At the PBEsol + non-self-consistent spin-orbit coupling on rescaled r2SCAN geometries level, a freestanding (110) thin film (t = 0.69 nm) of cubic PtAl (P2<sub>1</sub>3) (12-atomic-layer slab, Al-terminated on both sides, unrelaxed spacing of 0.65 Å to the subsurface Al/Pt layer, T = 300 K, transport along [001]) (remark: not checked against measurements) shows a width-normalized ballistic conductance at ΔE<sub>F</sub> = -0.2 eV of 4.27 G₀/nm, a width-normalized ballistic conductance at ΔE<sub>F</sub> = -0.1 eV of 4.11 G₀/nm, a width-normalized ballistic conductance at ΔE<sub>F</sub> = +0.1 eV of 4.16 G₀/nm and a width-normalized ballistic conductance at ΔE<sub>F</sub> = +0.2 eV of 3.58 G₀/nm.

According to r2SCAN meta-GGA, a freestanding (111) thin film (t = 4.91 nm) of cubic CoSi<sub>2</sub> (Fm-3m) (48-atomic-layer slab, both surfaces Si-terminated, unrelaxed spacing of 0.77 Å to the subsurface Co layer, T = 300 K, transport along [10-1]) (remark: not checked against measurements) has a ballistic conductance divided by width (G<sub>b</sub>/W) of 47.3 G₀/nm, a specific ballistic conductance G<sub>b</sub>/A of 0.746 ×10¹⁵ S/m², a ballistic conductance per area normalized to the bulk value of 0.934 and a σ/σ<sub>bulk</sub> (same constant τ) of 0.781.

According to PBEsol + non-self-consistent spin-orbit coupling on rescaled r2SCAN geometries, a freestanding (111) thin film (t = 0.88 nm) of cubic Rh (Fm-3m) (thickness 4 ML, temperature 300 K, current direction [10-1]) (remark: not checked against measurements) has a ballistic conductance divided by width (G<sub>b</sub>/W) of 21.2 G₀/nm, a specific ballistic conductance G<sub>b</sub>/A of 1.89 ×10¹⁵ S/m², a ballistic conductance per area normalized to the bulk value of 0.826 and a σ/σ<sub>bulk</sub> (same constant τ) of 0.671.

At the RPBE on rescaled r2SCAN geometries level, a free-standing 0.41 nm thick (100) film of Au (Fm-3m) (2 atomic layers, 300 K, current along [011]) (remark: not checked against measurements) shows a ballistic conductance divided by width (G<sub>b</sub>/W) of 5.18 G₀/nm, a specific ballistic conductance G<sub>b</sub>/A of 0.956 ×10¹⁵ S/m², a ballistic conductance per area normalized to the bulk value of 1.10 and a σ/σ<sub>bulk</sub> (same constant τ) of 1.12.

At the r2SCAN meta-GGA level, a freestanding (110) thin film (t = 0.27 nm) of cubic Ir (Fm-3m) (thickness 2 ML, temperature 300 K, current direction [1-10]) (remark: not checked against measurements) shows a ballistic conductance divided by width (G<sub>b</sub>/W) of 6.49 G₀/nm, a specific ballistic conductance G<sub>b</sub>/A of 1.85 ×10¹⁵ S/m², a ballistic conductance per area normalized to the bulk value of 0.921 and a σ/σ<sub>bulk</sub> (same constant τ) of 0.846.

According to r2SCAN meta-GGA, a free-standing 0.9 nm thick (110) film of W (Im-3m) (4 atomic layers, 300 K, current along [1-1-1]) (remark: not checked against measurements) has a width-normalized ballistic conductance at ΔE<sub>F</sub> = -0.2 eV of 15.2 G₀/nm, a width-normalized ballistic conductance at ΔE<sub>F</sub> = -0.1 eV of 15.1 G₀/nm, a width-normalized ballistic conductance at ΔE<sub>F</sub> = +0.1 eV of 14.8 G₀/nm and a width-normalized ballistic conductance at ΔE<sub>F</sub> = +0.2 eV of 16.0 G₀/nm.

At the RPBE on rescaled r2SCAN geometries level, a freestanding (0001) thin film (t = 1.43 nm) of hexagonal MoP (P-6m2) (9 atomic planes, both outermost planes Mo, [1-100] transport at 300 K) (remark: not checked against measurements) shows a width-normalized ballistic conductance at ΔE<sub>F</sub> = -0.2 eV of 13.8 G₀/nm, a width-normalized ballistic conductance at ΔE<sub>F</sub> = -0.1 eV of 12.3 G₀/nm, a width-normalized ballistic conductance at ΔE<sub>F</sub> = +0.1 eV of 10.2 G₀/nm and a width-normalized ballistic conductance at ΔE<sub>F</sub> = +0.2 eV of 10.9 G₀/nm.

According to PBEsol + non-self-consistent spin-orbit coupling on rescaled r2SCAN geometries, a freestanding (100) thin film (t = 1.94 nm) of cubic RuAl (Pm-3m) (13 atomic planes, both outermost planes Al, [010] transport at 300 K) (remark: not checked against measurements) has a width-normalized ballistic conductance at ΔE<sub>F</sub> = -0.2 eV of 30.4 G₀/nm, a width-normalized ballistic conductance at ΔE<sub>F</sub> = -0.1 eV of 28.1 G₀/nm, a width-normalized ballistic conductance at ΔE<sub>F</sub> = +0.1 eV of 22.5 G₀/nm and a width-normalized ballistic conductance at ΔE<sub>F</sub> = +0.2 eV of 19.6 G₀/nm.